Relaxed structures from a DFT study of Ag on Ge's site at the 30° Shockley partial in Ge (Fd-3m)

They can include metastable forms and reference structures, such as a clean host or a free molecule. Learned potentials proposed many of the starting structures, and made any amorphous part.

The defect in the perfect supercell (AgGe575, charge -3), relaxed in r2SCAN:
576
Lattice="20.8635 -19.6703 0 20.8635 19.6703 0 0 0 16.0607" pbc="T T T"
Ge 20.862 -17.215 0
Ge 23.178 -16.393 0.001
Ge 16.228 -13.934 0.001
Ge 23.183 -13.934 0.001
Ge 18.545 -13.113 0
Ge 25.498 -13.113 0
Ge 11.591 -10.655 0
Ge 18.547 -10.655 0.001
Ge 25.505 -10.653 0.002
Ge 13.909 -9.835 0
Ge 20.865 -9.836 0
Ge 13.91 -7.376 -0.001
Ge 20.864 -7.378 0
Ge 27.8 -7.367 0.024
Ge 9.272 -6.554 -0.001
Ge 16.227 -6.557 0
Ge 23.181 -6.56 0.001
Ge 9.273 -4.096 0
Ge 16.229 -4.098 0
Ge 23.189 -4.1 0.001
Ge 4.63 -3.278 0
Ge 11.591 -3.275 0
Ge 18.549 -3.281 0
Ge 4.634 -0.819 0
Ge 11.592 -0.816 0
Ge 18.549 -0.823 0
Ge 25.508 -0.825 0
Ge 32.439 -0.805 0.023
Ge 6.952 0.002 0.001
Ge 13.91 0.005 0
Ge 20.867 -0.001 0
Ge 6.956 2.46 -0.001
Ge 13.91 2.463 -0.001
Ge 20.864 2.458 -0.001
Ge 27.821 2.454 0
Ge 34.772 2.454 0.001
Ge 9.274 3.285 0.001
Ge 16.23 3.281 -0.001
Ge 23.183 3.278 0
Ge 30.137 3.283 0
Ge 37.089 3.279 -0.001
Ge 23.18 5.738 -0.001
Ge 30.134 5.74 0
Ge 11.594 6.584 -0.001
Ge 18.54 6.564 0.001
Ge 25.499 6.558 0
Ge 32.453 6.557 -0.001
Ge 25.497 9.017 -0.001
Ge 20.854 9.838 0
Ge 27.815 9.839 0
Ge 13.933 9.864 0.037
Ge 27.818 12.298 -0.001
Ge 16.204 13.081 0.035
Ge 23.177 13.112 -0.001
Ge 23.176 15.571 -0.001
Ge 20.856 19.666 0.001
Ge 19.7 -16.396 2.007
Ge 19.703 -13.937 2.008
Ge 26.665 -13.928 2.006
Ge 15.067 -13.112 2.008
Ge 22.02 -13.115 2.008
Ge 15.068 -10.655 2.008
Ge 22.023 -10.657 2.009
Ge 28.988 -10.643 2.001
Ge 10.431 -9.833 2.007
Ge 17.386 -9.835 2.008
Ge 24.339 -9.835 2.008
Ge 10.433 -7.375 2.005
Ge 17.385 -7.376 2.008
Ge 24.321 -7.376 2.021
Ge 31.313 -7.358 1.98
Ge 12.749 -6.555 2.006
Ge 19.704 -6.561 2.007
Ge 26.632 -6.561 2.017
Ge 33.66 -6.59 1.989
Ge 5.793 -4.095 2.007
Ge 12.751 -4.096 2.007
Ge 19.709 -4.103 2.007
Ge 26.668 -4.101 2.009
Ge 33.602 -4.122 1.978
Ge 8.112 -3.276 2.008
Ge 15.069 -3.277 2.007
Ge 22.027 -3.282 2.007
Ge 28.993 -3.289 1.992
Ge 35.92 -3.295 1.993
Ge 1.159 -0.821 2.007
Ge 8.114 -0.818 2.008
Ge 15.07 -0.818 2.007
Ge 22.027 -0.822 2.007
Ge 28.982 -0.826 2.009
Ge 35.923 -0.834 2
Ge 3.475 0.002 2.008
Ge 10.432 0.003 2.009
Ge 17.39 -0.002 2.006
Ge 24.346 -0.003 2.006
Ge 31.29 0.028 2.017
Ge 38.241 -0.009 2.004
Ge 3.48 2.46 2.008
Ge 10.434 2.461 2.008
Ge 17.387 2.456 2.006
Ge 24.343 2.456 2.007
Ge 31.286 2.478 2.02
Ge 38.246 2.451 2.006
Ge 5.797 3.283 2.008
Ge 12.751 3.285 2.008
Ge 19.705 3.279 2.007
Ge 26.661 3.277 2.007
Ge 33.611 3.28 2.007
Ge 12.753 5.743 2.003
Ge 19.701 5.739 2.006
Ge 26.659 5.736 2.007
Ge 33.612 5.737 2.009
Ge 15.082 6.536 2.027
Ge 8.119 6.567 2.004
Ge 22.02 6.559 2.007
Ge 28.976 6.561 2.007
Ge 15.072 8.983 2.011
Ge 22.019 9.018 2.006
Ge 28.975 9.019 2.006
Ge 17.381 9.839 2.014
Ge 24.338 9.837 2.007
Ge 10.444 9.851 1.994
Ge 17.415 12.301 2.009
Ge 24.341 12.296 2.006
Ge 19.726 13.108 2.025
Ge 26.658 13.117 2.006
Ge 19.699 15.568 2.002
Ge 22.016 16.39 2.008
Ge 20.862 -17.215 4.015
Ge 23.18 -16.392 4.015
Ge 16.224 -13.938 4.015
Ge 23.184 -13.933 4.015
Ge 18.541 -13.116 4.016
Ge 25.503 -13.11 4.014
Ge 11.589 -10.653 4.015
Ge 18.543 -10.657 4.016
Ge 25.506 -10.65 4.015
Ge 13.907 -9.834 4.015
Ge 20.861 -9.837 4.016
Ge 27.826 -9.83 4.011
Ge 13.906 -7.376 4.014
Ge 20.852 -7.378 4.022
Ge 27.823 -7.37 4.011
Ge 9.276 -6.554 4.013
Ge 16.222 -6.557 4.013
Ge 23.166 -6.559 4.024
Ge 30.151 -6.564 3.998
Ge 9.274 -4.096 4.015
Ge 16.228 -4.099 4.015
Ge 23.185 -4.1 4.017
Ge 30.142 -4.103 4.01
Ge 37.08 -4.107 4.007
Ge 4.635 -3.276 4.016
Ge 11.591 -3.276 4.015
Ge 18.548 -3.284 4.013
Ge 25.505 -3.281 4.014
Ge 32.466 -3.29 3.997
Ge 4.638 -0.817 4.016
Ge 11.593 -0.818 4.015
Ge 18.549 -0.828 4.012
Ge 25.501 -0.821 4.017
Ge 32.448 -0.827 4.011
Ge 39.403 -0.827 4.013
Ge 6.955 0.005 4.016
Ge 13.911 0.002 4.016
Ge 20.866 -0.002 4.013
Ge 27.821 -0.004 4.014
Ge 34.769 -0.009 4.011
Ge 6.959 2.464 4.015
Ge 13.912 2.46 4.015
Ge 20.865 2.457 4.013
Ge 27.818 2.457 4.017
Ge 34.768 2.451 4.015
Ge 9.276 3.287 4.015
Ge 16.237 3.262 4.024
Ge 23.183 3.278 4.013
Ge 30.13 3.295 4.023
Ge 37.086 3.273 4.014
Ge 9.279 5.746 4.013
Ge 16.235 5.714 4.026
Ge 23.182 5.737 4.013
Ge 30.129 5.749 4.021
Ge 11.598 6.568 4.013
Ge 18.547 6.556 4.019
Ge 25.5 6.558 4.014
Ge 32.451 6.559 4.016
Ge 11.597 9.028 4.008
Ge 18.545 9.016 4.014
Ge 25.5 9.017 4.013
Ge 13.921 9.84 4.011
Ge 20.865 9.835 4.019
Ge 27.816 9.843 4.013
Ge 13.897 12.302 4.02
Ge 20.886 12.295 4.024
Ge 27.823 12.3 4.011
Ge 16.227 13.101 4.01
Ge 23.198 13.113 4.024
Ge 23.182 15.572 4.015
Ge 18.537 16.382 4.013
Ge 20.857 19.666 4.015
Ge 19.7 -16.396 6.023
Ge 19.704 -13.936 6.023
Ge 26.665 -13.927 6.023
Ge 15.064 -13.116 6.022
Ge 22.022 -13.114 6.023
Ge 15.065 -10.657 6.023
Ge 22.025 -10.655 6.023
Ge 28.985 -10.644 6.023
Ge 10.43 -9.831 6.023
Ge 17.382 -9.836 6.023
Ge 24.343 -9.834 6.023
Ge 10.432 -7.374 6.023
Ge 17.374 -7.378 6.023
Ge 24.342 -7.374 6.023
Ge 31.298 -7.367 6.023
Ge 12.749 -6.555 6.023
Ge 19.688 -6.559 6.023
Ge 26.666 -6.56 6.023
Ge 33.625 -6.564 6.023
Ge 5.798 -4.094 6.023
Ge 12.75 -4.098 6.023
Ge 19.705 -4.101 6.023
Ge 26.666 -4.1 6.023
Ge 33.604 -4.103 6.022
Ge 8.115 -3.274 6.023
Ge 15.068 -3.278 6.023
Ge 22.023 -3.279 6.023
Ge 28.988 -3.286 6.023
Ge 35.928 -3.291 6.022
Ge 1.157 -0.822 6.023
Ge 8.117 -0.816 6.023
Ge 15.07 -0.821 6.023
Ge 22.023 -0.821 6.023
Ge 28.98 -0.826 6.022
Ge 35.924 -0.83 6.022
Ge 3.475 0.001 6.023
Ge 10.434 0.006 6.023
Ge 17.394 -0.017 6.023
Ge 24.341 0 6.023
Ge 31.299 -0.005 6.022
Ge 38.243 -0.009 6.023
Ge 17.396 2.435 6.023
Ge 3.479 2.46 6.023
Ge 10.436 2.465 6.023
Ge 24.34 2.459 6.023
Ge 31.29 2.456 6.022
Ge 38.246 2.451 6.022
Ge 5.797 3.283 6.023
Ge 12.755 3.285 6.023
Ge 19.708 3.274 6.023
Ge 26.658 3.279 6.023
Ge 33.61 3.275 6.022
Ge 12.754 5.744 6.023
Ge 19.708 5.733 6.023
Ge 26.657 5.739 6.023
Ge 33.609 5.734 6.022
Ge 8.12 6.566 6.023
Ge 15.076 6.556 6.023
Ge 22.026 6.555 6.023
Ge 28.969 6.575 6.023
Ge 15.064 9.016 6.024
Ge 22.026 9.014 6.023
Ge 28.972 9.029 6.023
Ge 10.444 9.843 6.023
Ge 17.386 9.836 6.023
Ge 24.344 9.836 6.023
Ge 17.384 12.298 6.022
Ge 24.364 12.295 6.023
Ge 19.708 13.108 6.023
Ge 26.675 13.117 6.023
Ge 19.7 15.569 6.022
Ge 22.018 16.389 6.023
Ge 20.862 -17.215 8.031
Ge 23.18 -16.392 8.03
Ge 16.224 -13.938 8.03
Ge 23.184 -13.933 8.03
Ge 18.541 -13.116 8.03
Ge 25.503 -13.11 8.031
Ge 11.589 -10.653 8.03
Ge 18.544 -10.657 8.029
Ge 25.506 -10.65 8.031
Ge 13.907 -9.834 8.03
Ge 20.861 -9.837 8.029
Ge 27.826 -9.83 8.035
Ge 13.906 -7.376 8.031
Ge 20.852 -7.378 8.024
Ge 27.823 -7.37 8.035
Ge 9.276 -6.554 8.033
Ge 16.222 -6.557 8.032
Ge 23.166 -6.559 8.023
Ge 30.151 -6.564 8.048
Ge 9.274 -4.096 8.031
Ge 16.228 -4.099 8.031
Ge 23.185 -4.1 8.029
Ge 30.143 -4.103 8.036
Ge 37.08 -4.107 8.038
Ge 4.635 -3.275 8.03
Ge 11.591 -3.276 8.031
Ge 18.548 -3.284 8.033
Ge 25.505 -3.281 8.031
Ge 32.466 -3.29 8.047
Ge 4.638 -0.817 8.03
Ge 11.593 -0.818 8.031
Ge 18.549 -0.828 8.034
Ge 25.501 -0.821 8.028
Ge 32.448 -0.827 8.034
Ge 39.403 -0.827 8.033
Ge 6.956 0.005 8.03
Ge 13.911 0.002 8.031
Ge 20.866 -0.002 8.032
Ge 27.821 -0.004 8.031
Ge 34.769 -0.009 8.034
Ge 6.959 2.464 8.031
Ge 13.912 2.46 8.031
Ge 20.865 2.457 8.032
Ge 27.818 2.457 8.029
Ge 34.767 2.451 8.03
Ge 9.276 3.287 8.031
Ge 16.237 3.263 8.022
Ge 23.183 3.278 8.032
Ge 30.13 3.295 8.021
Ge 37.086 3.273 8.031
Ge 9.279 5.747 8.033
Ge 16.235 5.715 8.022
Ge 23.181 5.737 8.033
Ge 30.129 5.749 8.024
Ge 11.598 6.568 8.033
Ge 18.547 6.556 8.027
Ge 25.499 6.558 8.032
Ge 32.451 6.559 8.029
Ge 11.597 9.029 8.039
Ge 18.545 9.016 8.032
Ge 25.5 9.017 8.032
Ge 13.921 9.84 8.036
Ge 20.865 9.835 8.027
Ge 27.816 9.843 8.033
Ge 13.897 12.303 8.026
Ge 20.886 12.295 8.021
Ge 27.823 12.3 8.035
Ge 16.227 13.101 8.035
Ge 23.198 13.113 8.022
Ge 23.182 15.572 8.03
Ge 18.537 16.382 8.032
Ge 20.857 19.666 8.031
Ge 19.699 -16.396 10.038
Ge 19.703 -13.937 10.037
Ge 26.665 -13.928 10.039
Ge 15.066 -13.112 10.037
Ge 22.02 -13.115 10.037
Ge 15.068 -10.654 10.037
Ge 22.023 -10.657 10.036
Ge 28.988 -10.643 10.045
Ge 10.431 -9.833 10.039
Ge 17.386 -9.835 10.038
Ge 24.339 -9.835 10.038
Ge 10.433 -7.375 10.04
Ge 17.385 -7.376 10.038
Ge 24.322 -7.375 10.026
Ge 12.749 -6.555 10.04
Ge 19.704 -6.56 10.038
Ge 26.632 -6.561 10.029
Ge 5.794 -4.095 10.039
Ge 12.751 -4.097 10.039
Ge 19.709 -4.103 10.039
Ge 26.667 -4.101 10.036
Ge 8.112 -3.276 10.038
Ge 15.069 -3.277 10.039
Ge 22.027 -3.281 10.039
Ge 1.159 -0.821 10.038
Ge 8.114 -0.818 10.038
Ge 15.07 -0.818 10.039
Ge 22.027 -0.822 10.039
Ge 28.982 -0.826 10.036
Ge 35.923 -0.834 10.045
Ge 3.476 0.002 10.037
Ge 10.432 0.003 10.037
Ge 17.39 -0.002 10.04
Ge 24.346 -0.003 10.039
Ge 31.289 0.029 10.027
Ge 38.241 -0.008 10.041
Ge 3.48 2.46 10.038
Ge 10.434 2.461 10.039
Ge 17.387 2.456 10.04
Ge 24.343 2.456 10.039
Ge 31.285 2.479 10.024
Ge 38.246 2.451 10.039
Ge 5.797 3.283 10.038
Ge 12.751 3.285 10.038
Ge 19.705 3.28 10.039
Ge 26.661 3.277 10.038
Ge 33.611 3.28 10.037
Ge 12.753 5.743 10.043
Ge 19.701 5.739 10.04
Ge 26.659 5.737 10.038
Ge 33.612 5.737 10.036
Ge 15.082 6.538 10.021
Ge 8.119 6.567 10.042
Ge 22.02 6.559 10.039
Ge 28.976 6.561 10.038
Ge 15.071 8.985 10.037
Ge 22.019 9.019 10.04
Ge 28.975 9.019 10.039
Ge 17.381 9.839 10.032
Ge 24.338 9.837 10.038
Ge 17.416 12.301 10.035
Ge 24.341 12.297 10.039
Ge 19.727 13.108 10.02
Ge 26.658 13.117 10.039
Ge 19.7 15.568 10.043
Ge 22.016 16.39 10.037
Ge 31.314 -7.358 10.067
Ge 33.659 -6.589 10.056
Ge 33.602 -4.121 10.066
Ge 28.993 -3.289 10.054
Ge 35.921 -3.295 10.052
Ge 10.444 9.851 10.053
Ge 20.862 -17.215 12.046
Ge 23.178 -16.393 12.045
Ge 16.228 -13.933 12.044
Ge 23.183 -13.934 12.044
Ge 18.546 -13.112 12.046
Ge 25.498 -13.113 12.046
Ge 11.59 -10.655 12.046
Ge 18.548 -10.654 12.045
Ge 25.506 -10.653 12.044
Ge 13.908 -9.835 12.046
Ge 20.866 -9.836 12.046
Ge 13.91 -7.376 12.046
Ge 20.864 -7.377 12.046
Ge 27.801 -7.367 12.023
Ge 9.272 -6.554 12.046
Ge 16.227 -6.557 12.046
Ge 23.181 -6.559 12.046
Ge 9.272 -4.096 12.046
Ge 16.229 -4.098 12.046
Ge 23.189 -4.1 12.045
Ge 4.631 -3.277 12.046
Ge 11.591 -3.275 12.046
Ge 18.549 -3.281 12.046
Ge 25.51 -3.284 12.047
Ge 4.634 -0.819 12.046
Ge 11.592 -0.816 12.046
Ge 18.549 -0.823 12.046
Ge 25.508 -0.825 12.046
Ge 32.439 -0.803 12.021
Ge 39.404 -0.828 12.049
Ge 6.953 0.002 12.045
Ge 13.91 0.005 12.046
Ge 20.867 -0.001 12.046
Ge 27.827 -0.005 12.047
Ge 6.956 2.461 12.046
Ge 13.91 2.464 12.047
Ge 20.864 2.458 12.046
Ge 27.821 2.454 12.045
Ge 34.772 2.454 12.043
Ge 9.274 3.286 12.045
Ge 16.23 3.282 12.047
Ge 23.183 3.278 12.046
Ge 30.137 3.283 12.045
Ge 37.089 3.28 12.046
Ge 9.279 5.744 12.05
Ge 16.222 5.739 12.048
Ge 23.18 5.738 12.046
Ge 30.133 5.74 12.046
Ge 11.594 6.584 12.048
Ge 18.54 6.564 12.046
Ge 25.498 6.558 12.046
Ge 32.453 6.557 12.046
Ge 18.533 9.024 12.049
Ge 25.497 9.017 12.046
Ge 20.854 9.838 12.045
Ge 27.815 9.839 12.046
Ge 13.932 9.867 12.011
Ge 20.858 12.299 12.048
Ge 27.818 12.298 12.046
Ge 16.206 13.081 12.01
Ge 23.177 13.112 12.047
Ge 23.176 15.572 12.047
Ge 18.52 16.38 12.047
Ge 20.856 19.666 12.044
Ge 27.819 -9.829 12.053
Ge 30.117 -6.587 12.083
Ge 30.167 -4.119 12.051
Ge 37.068 -4.122 12.067
Ge 32.476 -3.246 12.08
Ge 34.767 -0.002 12.052
Ge 11.606 9.044 12.068
Ge 13.897 12.303 12.084
Ge 33.61 -4.122 14.05
Ge 19.712 -16.378 14.053
Ge 26.648 -13.952 14.053
Ge 19.713 -13.924 14.053
Ge 15.067 -13.115 14.053
Ge 22.029 -13.106 14.053
Ge 15.069 -10.656 14.053
Ge 28.975 -10.682 14.053
Ge 22.031 -10.65 14.053
Ge 10.431 -9.834 14.053
Ge 17.387 -9.836 14.053
Ge 24.347 -9.831 14.053
Ge 31.256 -9.803 14.054
Ge 10.432 -7.375 14.053
Ge 17.387 -7.377 14.053
Ge 24.346 -7.372 14.053
Ge 31.318 -7.366 14.055
Ge 12.75 -6.555 14.053
Ge 19.704 -6.56 14.053
Ge 26.664 -6.564 14.053
Ag 33.604 -6.549 14.054
Ge 5.793 -4.095 14.053
Ge 12.751 -4.097 14.053
Ge 19.709 -4.101 14.053
Ge 26.675 -4.104 14.053
Ge 8.111 -3.275 14.053
Ge 15.069 -3.277 14.053
Ge 22.028 -3.282 14.053
Ge 28.998 -3.291 14.053
Ge 35.887 -3.251 14.052
Ge 1.151 -0.829 14.053
Ge 8.114 -0.816 14.053
Ge 15.07 -0.818 14.053
Ge 22.027 -0.822 14.053
Ge 28.989 -0.83 14.053
Ge 35.956 -0.808 14.053
Ge 3.466 -0.008 14.053
Ge 10.432 0.006 14.053
Ge 17.39 -0.002 14.053
Ge 24.347 -0.003 14.053
Ge 31.305 0.001 14.053
Ge 38.258 0.025 14.053
Ge 3.469 2.447 14.053
Ge 10.434 2.465 14.054
Ge 17.387 2.456 14.053
Ge 24.343 2.456 14.053
Ge 31.293 2.456 14.053
Ge 38.263 2.475 14.053
Ge 5.783 3.266 14.053
Ge 12.751 3.291 14.054
Ge 19.705 3.281 14.053
Ge 26.662 3.277 14.053
Ge 33.613 3.276 14.053
Ge 12.751 5.75 14.054
Ge 19.699 5.741 14.053
Ge 26.658 5.736 14.053
Ge 33.613 5.734 14.053
Ge 8.093 6.54 14.054
Ge 15.068 6.58 14.054
Ge 22.019 6.56 14.053
Ge 28.975 6.561 14.053
Ge 15.041 9.039 14.054
Ge 22.016 9.02 14.053
Ge 28.975 9.019 14.053
Ge 17.367 9.847 14.053
Ge 24.336 9.837 14.053
Ge 17.353 12.309 14.053
Ge 24.341 12.296 14.053
Ge 19.68 13.105 14.053
Ge 26.658 13.116 14.053
Ge 19.69 15.564 14.053
Ge 22.007 16.384 14.053
Ge 30.115 -6.587 16.026
Ge 37.067 -4.122 16.039
Ge 32.476 -3.248 16.023
Ge 11.606 9.043 16.04
Ge 13.896 12.3 16.022
Ge 27.819 -9.829 16.054
Ge 30.167 -4.119 16.055
Ge 25.51 -3.285 16.059
Ge 39.404 -0.828 16.057
Ge 27.827 -0.005 16.059
Ge 34.766 -0.002 16.053
Ge 9.279 5.743 16.057
Ge 16.222 5.739 16.059
Ge 18.533 9.024 16.058
Ge 20.858 12.298 16.058
Ge 18.519 16.379 16.059
